First-principles data

1. magnesium oxide, -0.8% [111] uniaxial strain: PBE0@PBE theoretical band gap 7.59 eV; vs expt.: unstrained MgO (Fm-3m): band gap = 7.7 eV (approximate)
2. SiGe [P3m1], (0001) biaxial strain, ε = +1%: HSE theoretical band gap 0.98 eV; vs expt.: Si0.5Ge0.5 (alloy, amorphous): optical gap = 1.45 eV (film, hydrogenated a-Si,Ge:H, about 50 at.% Ge, glow discharge, Tauc plot)